Compound & Space group & Theory & Result \\
\hline
tetragonal Hf$_2$ZnSb$_3$ & P-4m2 & DFT-r2SCAN & modulus of the zinc nuclear quadrupole coupling e²Qq/h 3.04 MHz; position of the highest-frequency peak in the zinc NQR spectrum 0.911 MHz \\
β-pyrochlore KOs$_2$O$_6$ & - & DFT-r2SCAN & modulus of the oxygen nuclear quadrupole coupling e²Qq/h 4.44 MHz; position of the highest-frequency peak in the oxygen NQR spectrum 1.31 MHz \\
MgCu9In2 & R-3m & DFT-r2SCAN & modulus of the indium nuclear quadrupole coupling e²Qq/h 50.9 MHz; position of the highest-frequency peak in the indium NQR spectrum 8.48 MHz \\
orthorhombic K$_2$BaMgSb$_2$ & Pmc2$_1$ & r2SCAN+rVV10 & modulus of the magnesium nuclear quadrupole coupling e²Qq/h 3.74 MHz; position of the highest-frequency peak in the magnesium NQR spectrum 1.09 MHz \\
orthorhombic ScMg$_2$In$_4$ & Cmmm & DFT-r2SCAN & modulus of the magnesium nuclear quadrupole coupling e²Qq/h 1.81 MHz; position of the highest-frequency peak in the magnesium NQR spectrum 0.540 MHz \\
NaLiGeSe3 & Cmcm & r2SCAN+rVV10 & modulus of the lithium nuclear quadrupole coupling e²Qq/h 0.111 MHz; position of the highest-frequency peak in the lithium NQR spectrum 0.057 MHz; EFG V$_{zz}$ (Ge) -10.6 ×10²¹ V/m²; η$_Q$(Ge) 0.53; modulus of the germanium nuclear quadrupole coupling e²Qq/h 50.3 MHz; position of the highest-frequency peak in the germanium NQR spectrum 8.19 MHz \\
Ba(BrO3)2 & Fdd2 & DFT-r2SCAN & modulus of the bromine nuclear quadrupole coupling e²Qq/h 338 MHz; position of the highest-frequency peak in the bromine NQR spectrum 169 MHz \\
La2TaIr4Si3 & P-4m2 & DFT-r2SCAN & modulus of the tantalum nuclear quadrupole coupling e²Qq/h 952 MHz; position of the highest-frequency peak in the tantalum NQR spectrum 204 MHz \\